First-principles data

one-shot HSE06 on r2SCAN+rVV10 orbitals and geometries predicts that a vacuum-separated ZrO2 (101) slab containing 8 cation planes and constructed from the non-centrosymmetric orthorhombic structure (space group Pca2_1) (polar axis c, with 1 H2O taken up on each face per 37 Å² cell) (remark: not checked against measurements; it may have no barrier to the lower form; sensitive to the arrangement of H; only metastable; the k-mesh can miss a band edge) has an electron affinity (EA) based on the bulk conduction band edge, on the face with positive polarisation charge of 1.21 eV and a χ (bulk CBM, P⁻ surface) of 3.23 eV.